DFT results

We ran r2SCAN+rVV10 on a random alloy of MoS₀.₅Te₁.₅ (space group P6₃/mmc, #194) and found that its formation energy is -0.46 eV atom⁻¹.

When a random alloy of Gd₀.₂₅Ho₀.₇₅TaO₄ (space group P2/c, #13) is calculated with r2SCAN, the formation energy is -3.57 eV atom⁻¹.

When a random alloy of AgInSe₁.₅S₀.₅ (space group I4̄2d, #122) is calculated with r2SCAN+rVV10, the formation energy is -0.51 eV atom⁻¹.

We ran r2SCAN on a random alloy of Mn₀.₇₅Zr₀.₂₅Pt₃ (space group Pm3̄m, #221) and found that its formation energy is -0.67 eV atom⁻¹.

We ran r2SCAN+rVV10 on monoclinic Cd₂IBr₃ (space group C2/m, #12) and found that its formation energy is -0.95 eV atom⁻¹.

When tetragonal copper indium aluminum selenide Cu₂InAlSe₄ (space group I4̄, #82) is calculated with r2SCAN, the formation energy is -0.65 eV atom⁻¹.

When tetragonal iron(II) tantalate (space group P4₂/mnm, #136) is calculated with r2SCAN+U, the formation energy is -2.87 eV atom⁻¹.

When triclinic Ti₃BrCl₇ (space group P1, #1) is calculated with r2SCAN+U+rVV10, the formation energy is -1.83 eV atom⁻¹.

We ran r2SCAN+U on a random alloy of GdV₀.₅Fe₀.₅O₃ (space group Pnma, #62) and found that its formation energy is -3.02 eV atom⁻¹.

We ran r2SCAN+rVV10 on Sb2Te3 (space group C2/m) and found that its formation energy is -0.09 eV atom⁻¹. Experiment gives Sb2Te3 (rhombohedral, R-3m) a formation enthalpy of -56.5 kJ/mol (298 K).

We ran r2SCAN on triclinic hafnium zirconium oxide HfZr₃O₈ (space group P1, #1) and found that its formation energy is -3.74 eV atom⁻¹.

We ran r2SCAN on a random alloy of Zr0.75Th0.25Ge2 (space group Cmcm) and found that its formation energy is -0.58 eV atom⁻¹.

When trigonal hafnium niobium carbide Hf₂NbC₃ (space group P3̄m1, #164) is calculated with r2SCAN, the formation energy is -0.95 eV atom⁻¹.

When tetragonal niobium tetratelluride (space group P4/ncc, #130) is calculated with r2SCAN+rVV10, the formation energy is -0.39 eV atom⁻¹.

We ran r2SCAN+rVV10 on SnIr2S5 (space group P2/m) and found that its formation energy is -0.56 eV atom⁻¹.

We ran r2SCAN on a random alloy of Zr₀.₂₅Lu₀.₇₅Ge₂ (space group Cmcm, #63) and found that its formation energy is -0.60 eV atom⁻¹.

When a random alloy of CdGe₀.₈₇₅Si₀.₁₂₅P₂ (space group I4̄2d, #122) is calculated with r2SCAN, the formation energy is -0.18 eV atom⁻¹.

When a random alloy of Co₂Fe₀.₇₅Mn₀.₂₅Al (space group Fm3̄m, #225) is calculated with r2SCAN, the formation energy is -0.39 eV atom⁻¹.

We ran r2SCAN on tetragonal chromium tantalum fluoride CrTaF₆ (space group I4/mmm, #139) and found that its formation energy is -3.03 eV atom⁻¹.

When MAX-phase InZr₂N is calculated with r2SCAN, the formation energy is -1.22 eV atom⁻¹.

We ran r2SCAN on a random alloy of Ga₁.₉₁₇Ag₀.₀₈₃O₃ (space group C2/m, #12) and found that its formation energy is -1.99 eV atom⁻¹.

We ran r2SCAN+rVV10 on rhombohedral Y-Mn-Fe compound Y₂MnFe (space group R3m, #160) and found that its formation energy is 0.18 eV atom⁻¹.

We ran r2SCAN+rVV10 on a random alloy of GaSb₀.₁₁₁As₀.₈₈₉ (space group F4̄3m, #216) and found that its formation energy is -0.40 eV atom⁻¹.

We ran r2SCAN+rVV10 on orthorhombic yttrium manganese telluride Y₅Mn₂Te₂ (space group Cmcm, #63) and found that its formation energy is -0.73 eV atom⁻¹.

We ran r2SCAN+rVV10 on MgSb2F12 (space group C2) and found that its formation energy is -2.78 eV atom⁻¹.

We ran r2SCAN+U on a random alloy of MgV₁.₇₅Al₀.₂₅O₄ (space group I4₁/a, #88) and found that its formation energy is -2.77 eV atom⁻¹.

When a random alloy of Pb₀.₄₉₁Ca₀.₅₀₉S (space group Fm3̄m, #225) is calculated with r2SCAN+rVV10, the formation energy is -1.58 eV atom⁻¹.

When a random alloy of LuV₀.₂₅As₀.₇₅O₄ (space group I4₁/amd, #141) is calculated with r2SCAN, the formation energy is -2.75 eV atom⁻¹.

We ran r2SCAN+U on a random alloy of Y₀.₈₇₅Gd₀.₁₂₅TiO₃ (space group Pnma, #62) and found that its formation energy is -3.59 eV atom⁻¹.

We ran r2SCAN+U on rhombohedral BaMo₂P₃O₁₂ (space group R3̄c, #167) and found that its formation energy is -2.55 eV atom⁻¹.

We ran r2SCAN on rhombohedral silver cobalt fluoride Ag₆CoF₁₂ (space group R3̄, #148) and found that its formation energy is -1.47 eV atom⁻¹.

When monoclinic cadmium tin bromide CdSnBr₄ (space group C2/m, #12) is calculated with r2SCAN+rVV10, the formation energy is -0.90 eV atom⁻¹.